Computed values

* amorphous SiO$_2$ slab bearing 4.1 OH per square nanometer of surface, band of the bend of OH bonded to Si (mixed with the Si-O stretch of OH bonded to Si; motion of the slab's own bonds; the highest in wavenumber of 3 such; 2 modes per cell) at the reacting site before the step O-H* + O-Si(nPr)Cl2* → (O)2Si(nPr)Cl* + HCl (earlier: Si(nPr)Cl3 binds at O-H and loses Cl as HCl), 1.5 nm² supercell: rev-vdW-DF2 (remark: such values missed their lab check in r2SCAN+rVV10; one small patch, and a learned potential made the glass) harmonic wavenumber (intensity-weighted mean) 1026 cm-1